Simulation summary

We ran r2SCAN shifted to the HSE06 gap on Ti2NiPdSn2 (space group Pm) and found that its refractive index for 589 nm light polarised at an angle of 27° to the a-axis is 4.70, its principal refractive index at 589 nm (axis inclined 17° to c) is 4.81 and its nb(589 nm) is 4.92.

When AuInSe2 (space group #5) is calculated with r2SCAN+rVV10 shifted to the HSE06 gap, the refractive index for 589 nm light polarised at an angle of 18° to the a-axis is 3.04, the nb(589 nm) is 3.13 and the principal refractive index at 589 nm (axis inclined 17° to c) is 3.48.

When Ta2Ru3Ge2 (space group R3m) is calculated with r2SCAN shifted to the HSE06 gap, the no(589 nm) is 6.57 and the RI at 589 nm (along c) is 6.23.

When C13H10N2O3 (space group #2) is calculated with r2SCAN+rVV10 shifted to the HSE06 gap, the real part of the refractive index at 589 nm with the electric field 45° off the b axis is 1.63, the refractive index for 589 nm light polarised at an angle of 47° to the a-axis is 1.96 and the principal refractive index at 589 nm (axis inclined 44° to c) is 2.32.

When C8H17ClF2N3O2P (space group #2) is calculated with r2SCAN+rVV10 shifted to the HSE06 gap, the refractive index for 589 nm light polarised at an angle of 28° to the a-axis is 1.55, the principal refractive index at 589 nm (axis inclined 34° to c) is 1.59 and the real part of the refractive index at 589 nm with the electric field 50° off the b axis is 1.61.

We ran r2SCAN+rVV10 shifted to the HSE06 gap on hexagonal Na3Sb and found that its no(589 nm) is 3.38 and its RI at 589 nm (along c) is 3.53.

We ran r2SCAN+rVV10 shifted to the HSE06 gap on RbNpCl6 (space group #163) and found that its no(589 nm) is 1.87 and its RI at 589 nm (along c) is 1.83.

When Sc2WO6 (space group #136) is calculated with r2SCAN shifted to the HSE06 gap, the no(589 nm) is 2.24 and the RI at 589 nm (along c) is 2.33.

We ran r2SCAN shifted to the HSE06 gap on LaAcO2Se (space group #107) and found that its no(589 nm) is 2.41 and its RI at 589 nm (along c) is 2.30.

When (HNO3)(XeF2) (space group #62) is calculated with r2SCAN+rVV10 shifted to the HSE06 gap, the n (E ∥ a, λ = 589 nm) is 1.82, the nb(589 nm) is 1.44 and the RI at 589 nm (along c) is 1.80.

When Cs3KCd2Pb2 (space group #6) is calculated with r2SCAN shifted to the HSE06 gap with spin–orbit coupling, the principal refractive index at 589 nm (axis inclined 52° to c) is 3.44, the nb(589 nm) is 3.21 and the refractive index for 589 nm light polarised at an angle of 35° to the a-axis is 2.48.

When KCrMo2O8 (space group #164) is calculated with r2SCAN+U shifted to the HSE06 gap, the no(589 nm) is 1.98 and the RI at 589 nm (along c) is 1.97.

We ran r2SCAN+U shifted to the HSE06 gap on Rb3NiO3 (space group #12) and found that its principal refractive index at 589 nm (axis inclined 37° to c) is 1.76, its nb(589 nm) is 1.94 and its refractive index for 589 nm light polarised at an angle of 50° to the a-axis is 1.95.

When Ca4SiBr4 (space group #12) is calculated with r2SCAN+rVV10 shifted to the HSE06 gap, the refractive index for 589 nm light polarised at an angle of 26° to the a-axis is 2.70, the principal refractive index at 589 nm (axis inclined 55° to c) is 2.82 and the nb(589 nm) is 2.89.

We ran r2SCAN+rVV10 shifted to the HSE06 gap on Cs2SnS14 (space group P21/c) and found that its refractive index along a* (λ = 589 nm) is 2.40, its RI at 589 nm (along c) is 2.44 and its nb(589 nm) is 2.47.

We ran r2SCAN shifted to the HSE06 gap with spin–orbit coupling on Li2PbSiSe2S2 (space group #5) and found that its principal refractive index at 589 nm (axis inclined 49° to c) is 2.99, its nb(589 nm) is 3.17 and its refractive index for 589 nm light polarised at an angle of 11° to the a-axis is 3.44.

We ran r2SCAN shifted to the HSE06 gap on Y3Mg2TiS8 (space group #166) and found that its no(589 nm) is 2.35 and its RI at 589 nm (along c) is 2.51.

When Ca2PbBr6 (space group #12) is calculated with r2SCAN shifted to the HSE06 gap with spin–orbit coupling, the refractive index for 589 nm light polarised at an angle of 36° to the a-axis is 1.97, the nb(589 nm) is 2.03 and the principal refractive index at 589 nm (axis inclined 42° to c) is 2.05.

When Mg2SeS (space group #115) is calculated with r2SCAN shifted to the HSE06 gap, the no(589 nm) is 2.09 and the RI at 589 nm (along c) is 2.10.

We ran r2SCAN shifted to the HSE06 gap with spin–orbit coupling on YbH2 (space group #62) and found that its n (E ∥ a, λ = 589 nm) is 4.51, its nb(589 nm) is 4.28 and its RI at 589 nm (along c) is 4.65.

When AgCoIrF6 (space group #163) is calculated with r2SCAN+U shifted to the HSE06 gap, the no(589 nm) is 1.69 and the RI at 589 nm (along c) is 1.64.

When BiScIn2O6 (space group #146) is calculated with r2SCAN shifted to the HSE06 gap, the no(589 nm) is 2.29 and the RI at 589 nm (along c) is 2.23.

We ran r2SCAN shifted to the HSE06 gap on SrTiIrO6 (space group #149) and found that its no(589 nm) is 3.00 and its RI at 589 nm (along c) is 2.46.

We ran r2SCAN shifted to the HSE06 gap on ZrSn3F10 (space group #63) and found that its n (E ∥ a, λ = 589 nm) is 1.81, its nb(589 nm) is 1.81 and its RI at 589 nm (along c) is 1.86.

When Sc2Cr4Ga3N3 (space group #15) is calculated with r2SCAN shifted to the HSE06 gap, the refractive index n for 589 nm light polarised normal to (001) is 3.06, the nb(589 nm) is 3.85 and the n (E ∥ a, λ = 589 nm) is 4.12.

We ran r2SCAN shifted to the HSE06 gap with spin–orbit coupling on Bi2Ge2O7 (space group #12) and found that its refractive index n for 589 nm light polarised normal to (001) is 2.12, its nb(589 nm) is 2.16 and its n (E ∥ a, λ = 589 nm) is 2.24.

We ran r2SCAN+rVV10 shifted to the HSE06 gap on C18H16FNO (space group P21) and found that its nb(589 nm) is 1.73, its n (λ = 589 nm, E nearly ⊥ bc) is 1.77 and its principal refractive index at 589 nm (axis inclined 4° to c) is 2.02.

When Sr4CrN4 (space group #62) is calculated with r2SCAN shifted to the HSE06 gap, the n (E ∥ a, λ = 589 nm) is 2.62, the nb(589 nm) is 2.68 and the RI at 589 nm (along c) is 2.60.

We ran r2SCAN shifted to the HSE06 gap on K2(ClF4)(HF2) (space group #2) and found that its real part of the refractive index at 589 nm with the electric field 34° off the b axis is 1.36, its refractive index for 589 nm light polarised at an angle of 32° to the a-axis is 1.65 and its principal refractive index at 589 nm (axis inclined 36° to c) is 1.66.

When Na2ErSbTe4 (space group #10) is calculated with r2SCAN+rVV10 shifted to the HSE06 gap, the refractive index (589 nm, nearly ⊥ ab plane) is 3.63, the refractive index for 589 nm light polarised at an angle of 4° to the a-axis is 4.89 and the nb(589 nm) is 5.07.

When monoclinic MnV2O6 is calculated with r2SCAN+U shifted to the HSE06 gap, the principal refractive index at 589 nm (axis inclined 6° to c) is 2.55, the nb(589 nm) is 2.56 and the n (λ = 589 nm, E nearly ⊥ bc) is 2.95.

We ran r2SCAN shifted to the HSE06 gap on CdZnS2 (space group #156) and found that its no(589 nm) is 2.40 and its RI at 589 nm (along c) is 2.45.